Computed values

monoclinic ZrTiB (Cm, monoclinic); r²SCAN; average distance d_avg from Zr to the 3 nearest atoms: 2.497 Å; average distance d_avg from Ti to the 3 nearest atoms: 2.401 Å